First-principles data

r2SCAN+rVV10 run on SnWS2Se2 [P-6m2] (remark: doubtful: the cell and its end members may not have kept one structure) finished: energy of mixing from WSSe and SnSSe in the P-6m2 structure = 193.1 meV/atom